First-principles data

crystal; space group; method; remark; result
LaScO3; P3m1, no. 156; MACE-MPA-0 (machine-learned potential); without LO-TO splitting; highest Γ-point phonon frequency 560 1/cm
ordered Mg0.5Zn0.5F2; Cmmm, no. 65; PBE; -; average volume per atom 11.8 Å³ per atom